According to r2SCAN meta-GGA, GePb₃C₃Sn [Pmm2] has a lattice parameter a of 3.782 Å, a cell parameter along the b axis of 7.932 Å, a lattice parameter c of 5.523 Å, a calculated density of 8.508 g/cc and an avg. NN distance rNN of 2.330 Å.
At the r2SCAN+D3(BJ)-ATM level, WSiGe [P3₂12] (+1.5% strain applied along the [0001] axis) shows an energy difference ΔE with respect to the unstrained lattice of 3.050 meV atom⁻¹ and a stress along the uniaxial loading direction (positive for tension) of 4.577 GPa.
According to PBE+D3(BJ), HfZrSn₃S₅Se₅ [P3m1] has a ΔHf of -0.89 eV per atom.
At the DFT (PBEsol) level, hcp Pb shows a computed Eg of 0.00 eV. Experimentally, Pb (phase not stated) has a band gap of 0 eV (a metal, no gap).